In2Cu9Ti (R-3m, #166), Ge-for-In substitution (GeIn), 1 in 8 / r2SCAN / length of lattice vector a 4.866 Å / unit-cell edge length c 24.12 Å / average of the 16 shortest interatomic distances from the doping site 3.060 Å / volume change per atom -0.152 %
CoSc2Si2 (C2/m, #12) / r2SCAN / length of lattice vector a 9.845 Å / length of lattice vector b 3.939 Å / unit-cell edge length c 9.410 Å / lattice parameter β (conventional cell) 118.9 °